DFT results

| Crystal | Symmetry | System | Theory | Near-Fermi-level density of states (DOS, window half-width ≈ 0.4 eV) [states/eV per atom] | ω_max(Γ) of the simulation cell [1/cm] | Direction-averaged Drude plasma frequency [eV] | Free-carrier plasma energy in the ab plane [eV] | Drude ħω_p (c-axis component) [eV] | Orientation-averaged ρλ product [10⁻¹⁶ Ω m²] |
|---|---|---|---|---|---|---|---|---|---|
| tetragonal RuCd2 | No. 140 | with the lattice vectors of RuSn2 | DFT (r2SCAN) | 0.681 | 252.4 | 4.680 | 4.749 | 4.538 | 11.17 |